Computed values

TmNd2Na3Te6 (C2/m)
functional: r2SCAN+rVV10 shifted to the HSE06 gap
refractive index n (λ → ∞): 2.64
high-frequency dielectric constant: 6.94
n(589 nm): 3.00
double refraction at long wavelengths: 0.178
birefringence at 589 nm: 0.333
direct absorption edge (α = 1 μm⁻¹): 2.72 eV

CrAs2F (C2)
functional: r²SCAN
fluorine 2p occupation number per atom: 5.6
barycentre of the filled part of the F 2p band referenced to the Fermi energy: -6.80 eV

Co9V2Nb (P4/mmm)
functional: r²SCAN
worst-axis ρ_0λ: 30.0 ×10⁻¹⁶ Ω m²
charge-current spin polarization P_j: -38 %

C12H9Cl5FeN3P3 (P21/m), 57Fe Mössbauer spectrum
functional: r2SCAN+rVV10
δ(Fe) relative to α-Fe: 0.40 mm/s
electric quadrupole splitting at the iron nucleus: 1.80 mm/s
iron electric field gradient (V_zz): 10.6 ×10²¹ V/m²
asymmetry parameter of the electric field gradient at Fe: 0.31

Ga2Cr3MoC2 (P3m1)
functional: r²SCAN
absorption cross section per unit volume of a small sphere in water from 400 to 700 nm: 12 μm²/μm³
absorption cross section per unit volume of a small sphere in water from 700 to 1350 nm: 4.5 μm²/μm³

PuTc4As2 (Cmmm)
functional: r²SCAN
DOS at E_F: 0.26 per eV per atom

ScY2CSb (P4/mmm)
functional: r²SCAN
absorption cross section per unit volume of a small sphere in water from 400 to 700 nm: 18 μm²/μm³
absorption cross section per unit volume of a small sphere in water from 700 to 1350 nm: 9.1 μm²/μm³

Sn4MnMg (I4/mcm)
functional: r²SCAN
fractional change in magnetic moment per fractional change in volume: 0.80
modulus of hydrostatic compression: 51.3 GPa

AuLaSi2 (Cmcm)
functional: r²SCAN
smallest silicon–silicon separation d_min: 2.42 angstrom
Au–Si nearest-neighbor distance: 2.49 angstrom
La–Si nearest-neighbor distance: 3.21 angstrom

C6H2Cl3I (P21/c)
functional: r2SCAN+rVV10
C–H nearest-neighbor distance: 1.08 angstrom
smallest carbon–carbon separation d_min: 1.38 angstrom
C–Cl nearest-neighbor distance: 1.72 angstrom
C–I nearest-neighbor distance: 2.08 angstrom

Al4AuNi2Co (R-3m)
functional: r²SCAN
Co-site μ_spin magnitude (incl. SOC): 0.97 μ_B
Ni-site μ_spin magnitude (incl. SOC): 0.23 μ_B

AuFrBr3 (I4/mmm)
functional: r2SCAN+rVV10
gold 5d occupation number per atom: 9.4
occupied Au 5d band center relative to the valence band maximum: -3.42 eV
bromine 4p occupation number per atom: 5.5
occupied Br 4p band center relative to the valence band maximum: -2.27 eV

Cs3ScV2O8 (P-3m1)
functional: r²SCAN
elastic stiffness C11: 129 GPa
elastic stiffness C12: 48.0 GPa
elastic stiffness C13: 34.8 GPa
elastic stiffness C33: 65.9 GPa
elastic stiffness C44: 16.4 GPa
elastic stiffness C14: -10.4 GPa

Al11Ni4 (P-1)
functional: r²SCAN
unscreened free-electron (Drude) plasma energy: 4.62 eV
lowest of the three principal unscreened plasma energies: 4.13 eV
first (lowest) plasmon energy: 17.51 eV
−ε′/ε″ (633 nm): 0.31
absorptance averaged over the solar spectrum in the opaque limit: 32 %
T_vis of a 10 nm film: 15 %

Al3CuSc2 (P63/mmc)
functional: r²SCAN
elastic stiffness C11: 206 GPa
elastic stiffness C12: 53.5 GPa
elastic stiffness C13: 42.2 GPa
elastic stiffness C33: 214 GPa
elastic stiffness C44: 69.1 GPa

Ag3GdBr6 (C2)
functional: r2SCAN+rVV10
V/N: 27.9 Å3/atom

Pb2CaSrBr8 (P2/m)
functional: r2SCAN+rVV10
energy above hull (E_hull): 43 meV per atom
cohesive energy (E_coh): 3.52 eV atom⁻¹
crystal density: 4.63 g/cm3
formation energy E_f calculated with spin–orbit coupling (SOC): -1.615 eV atom⁻¹

InFeLiF6 (P42nm)
functional: r2SCAN+U
paramagnetic Curie–Weiss temperature: -1.1 K

GaNbTiC (P63mc)
functional: r²SCAN
Ti–C nearest-neighbor distance: 2.10 angstrom
Nb–C nearest-neighbor distance: 2.19 angstrom
Ti–Ga nearest-neighbor distance: 2.80 angstrom

HgNa4I4 (I4/m)
functional: r2SCAN+rVV10
density of states effective mass for electrons: 2.0 m0
CB effective density of states at 300 K: 7.3e+19 cm⁻³
energy distance from the lowest conduction band to the next: 0.36 eV
hole eff. mass: 2.8 m0
valence-band density-of-states effective mass: 10 m0
effective density of states for holes at T = 300 K: 8.4e+20 cm⁻³

RhCuKBr6 (C2)
functional: r2SCAN+U+rVV10
absolute difference between majority- and minority-spin VBM energies: 0.05 eV
fully spin-polarised energy range at the bottom of the conduction band: 1.24 eV

La2Au6Sn (P-3m1)
functional: r²SCAN
remark: metallic, and in good metals electrons carry most of the heat
ratio of bulk to shear moduli (K/G): 5.11
longitudinal sound velocity v_L: 3.07 km/s
transverse speed of sound: 1.21 km/s
v_m: 1.37 km/s
Debye temp.: 144 K
minimal lattice thermal conductivity (k_min): 0.38 W m-1 K-1

MnBa2Se3 (Pnma)
functional: r2SCAN+rVV10
Mn–Se nearest-neighbor distance: 2.51 angstrom
Ba–Se nearest-neighbor distance: 3.21 angstrom

Al2CuFe (P4/mmm)
functional: r²SCAN
formation enthalpy: -0.27 eV atom⁻¹